optB88-vdW//rev-vdW-DF2 gives the reaction CCCH$_2$CH(O)O* + O* → CCCHCH(O)O* + OH* on the W(110) surface (remark: not checked against measurements) a Δ$_r$E for separately adsorbed species of 1.51 eV.

PBE0-D3(BJ)//ωB97X-D3(BJ) gives gaseous Mo(allyl) (name: (allyl)molybdenum) (remark: not checked against measurements; a ground state's spin is unsure) an adiabatic EA of 0.66 eV and a negative-ion vertical detachment energy of 0.64 eV.